Computed values

| formula | method | remark | transition-state enthalpy at 298 K (relative to the separated reactants, doublet path, step 1 of 2) [kJ/mol] |
|---|---|---|---|
| oxygen atom transfer between Co(CO)3 and N2O to give CoO(CO)3 and N2 in the gas phase | r2SCAN-D4//ωB97X-D3(BJ) | the same calculation in ωB97M-V missed its lab check on activation energies; spin-contaminated | 96.9 |